rutile SnO$_2$ in P4$_2$/mnm, N–N complex (N$_\text{O}$–N$_\text{O}$), charge +1, spin 1/2, about C1 symmetry, nucleus: Sn with 5 O at 2.05 to 2.07 Å and 1 N at 2.23 Å, 3.24 Å from the atom with the most spin; DD-PBE0 on HSE06 geometries (remark: this charge is never the stable one; the isotropic part lacks core polarization); Fermi contact term of the ¹¹⁹Sn hyperfine interaction: -679 MHz; ¹¹⁹Sn dipolar hyperfine coupling T (A∥ = a$_{iso}$ + 2T): -38.8 MHz